DFT results

r2SCAN on HSE06 geometries run on β-gallium(III) oxide [C2/m], F_O–Ti_Ga pair, charge +1, spin 1/2, on the O site with 3 Ga at a mean 1.91 Å and the Ga site with 6 O at a mean 2.00 Å, about C1 symmetry, nucleus: Ga with 6 O at 1.93 to 2.09 Å, 3.03 Å from the atom with the most spin (remark: the isotropic part lacks core polarization; in a test radical the isotropic part was over 25% off the all-electron value) finished: Fermi contact term for ⁶⁹Ga = 202 MHz, anisotropic part (A∥ − a_iso)/2 of the ⁶⁹Ga hyperfine interaction = 1.47 MHz